diffusion of the Mo vacancy along the coincidence interface of tetragonal MoSi2(110) with N-terminated TiN(111) (matched at 4:9 surface cells, rotated by 0.1°, TiN strained by 0.9% and 0.6%) was studied in RPBE (remark: the same calculation in r2SCAN missed its lab check; an idealized interface; not relaxed in its magnetic state), where its segregation energy from the same defect in bulk MoSi2 (negative if bound) equals -2.78 eV.
Within r²SCAN, diffusion of the Si vacancy along the (114)[1-10] symmetric tilt grain boundary in C11b MoSi2 (remark: not checked against measurements) is found to have a segregation energy from the same defect in bulk MoSi2 (negative if bound) of -2.02 eV.